Calculated properties

formula & symmetry & method & result \\
\hline
HfZrN2I2 & Pmm2 & r2SCAN+rVV10 & density of states effective mass of holes 0.69 m_0; effective density of states in the valence band at 300 K 1.4e+19 cm^-3; E(VB) − E(VB−1) 0.17 eV \\
TlAuH2F8 & P-1 & r2SCAN+rVV10 & density of states effective mass of holes 4.1 m_0; effective density of states in the valence band at 300 K 2.1e+20 cm^-3; E(VB) − E(VB−1) 0.84 eV \\
PaO2I & Cmcm & r2SCAN+rVV10 & density of states effective mass of holes 4.5 m_0; effective density of states in the valence band at 300 K 2.4e+20 cm^-3; E(VB) − E(VB−1) 0.00 eV \\
SnSb$_{2}$Se$_{5}$ & P1 & r2SCAN+rVV10 & density of states effective mass of holes 2.8 m_0; effective density of states in the valence band at 300 K 1.2e+20 cm^-3; E(VB) − E(VB−1) 0.17 eV \\
MgSb$_{2}$O$_{2}$(PO$_{4}$)$_{2}$ & P1 & r2SCAN & density of states effective mass of holes 3.8 m_0; effective density of states in the valence band at 300 K 1.9e+20 cm^-3; E(VB) − E(VB−1) 0.71 eV \\
USe2I2 & P-1 & r2SCAN+rVV10 & density of states effective mass of holes 17 m_0; effective density of states in the valence band at 300 K 1.8e+21 cm^-3; valence-band separation E$_{v1}$ − E$_{v2}$ within the VBM spin channel 0.00 eV \\
YMnInS3 & Pnma & r2SCAN+rVV10 & density of states effective mass of holes 1.3 m_0; effective density of states in the valence band at 300 K 3.5e+19 cm^-3; valence-band separation E$_{v1}$ − E$_{v2}$ within the VBM spin channel 0.00 eV \\
Hg$_{2}$Sn$_{3}$S$_{8}$ & C2/m & r2SCAN+rVV10 & density of states effective mass of holes 1.8 m_0; effective density of states in the valence band at 300 K 5.9e+19 cm^-3; E(VB) − E(VB−1) 0.12 eV \\
CaB$_{2}$Se$_{6}$ & Cmce & r2SCAN+rVV10 & density of states effective mass of holes 0.54 m_0; effective density of states in the valence band at 300 K 9.9e+18 cm^-3; E(VB) − E(VB−1) 0.43 eV \\
CdS$_{2}$O$_{3}$·2H$_{2}$O & P2$_{1}$/c & r2SCAN+rVV10 & density of states effective mass of holes 11 m_0; effective density of states in the valence band at 300 K 9.8e+20 cm^-3; E(VB) − E(VB−1) 0.00 eV \\
Se$_{2}$O$_{2}$F$_{2}$ & C2 & r2SCAN+rVV10 & density of states effective mass of holes 1.3 m_0; effective density of states in the valence band at 300 K 3.6e+19 cm^-3; E(VB) − E(VB−1) 2.08 eV \\
PBr$_{5}$ & Pbcm & r2SCAN+rVV10 & density of states effective mass of holes 4.6 m_0; effective density of states in the valence band at 300 K 2.5e+20 cm^-3; E(VB) − E(VB−1) 0.00 eV \\